[HSE06+rVV10 on r2SCAN+rVV10 geometries] one gallium atom on an unsupported InSe monolayer with one selenium vacancy on the upper side (remark: not checked against measurements; a trap on the path costs more to leave): penetration barrier from above, relative to the landing site = 1.60 eV, out-of-plane diffusion barrier across the sheet from the bottom side, from the landing site = 1.61 eV
[r2SCAN on r2SCAN+rVV10 geometries] GeO2 glass, reaction Ge-O + NH3 → Ge-NH2 + H-O of one molecule with one Ge-O bond, at one 1.77 Å bond picked for a low transition state, with the attacked Ge bonded to 4 O, and the leaving O to 2 Ge at an angle of 114° to the bond (remark: barely checked against measurements; a learned potential made the glass; probably about 0.2 eV too low, to judge by coupled cluster on molecules): relative TS energy ΔETS (w.r.t. the gas-phase reactant and guest-free glass) = 0.14 eV, activation energy Ea from the lowest-energy pre-reaction state at the bond = 0.62 eV
[HSE06] theta-alumina, hafnium–magnesium defect pair (Hf_Al–Mg_Al), charge +1, spin 1/2, on the Al site with 6 O at a mean 1.93 Å and the Al site with 6 O at a mean 1.93 Å, about C1 symmetry, nucleus: O with 3 Al at 1.77 to 1.87 Å, 2.6 Å from the atom with the most spin (remark: HSE06, which gave the structure, may spread the hole too far): net p-electron spin within the atom's projector augmented-wave sphere = 0.062 electrons
[RPBE//rev-vdW-DF2] PH3 adsorbed on the (10-11) facet of Ni2Al3 with Al as the terminating layer (remark: the same calculation in rev-vdW-DF2 missed its lab check on binding energies): G_ads (harmonic), 10 Pa, 200 °C = 0.74 eV, G_ads (harmonic), 10 Pa, 300 °C = 0.96 eV, G_ads (harmonic), 10 Pa, 400 °C = 1.17 eV